First-principles data

HISS run on IrCo7Ni2(100) in #12, thickness t = 18.7 Å finished: computed band gap = 0.00 eV
PBEsol+DMFT run on TaMnFe2Co4As4 in #6 finished: largest lasting moment of a d shell in the paramagnet = 3.274 μB, largest instantaneous moment of a d shell = 3.483 μB
DFT (PBEsol) run on Fe4GaAl5(110) in #123, thickness t = 8.2 Å finished: density of states within about 0.2 eV of the Fermi level = 0.778 states/eV per atom, spin polarisation near the Fermi level = -43.19 %, largest spin moment on one atom = 2.082 μB
hybrid DFT (HSE06) run on In3GaAl3P7 in #8 finished: computed widest gap near the Fermi level = 1.842 eV, computed gap between filled and empty levels = 1.842 eV